Simulation summary

G0W0@r2SCAN gives Bi6Cu3S10I (space group Pnma) (structure from r2SCAN relaxation) a calculated bandgap energy of 1.28 eV.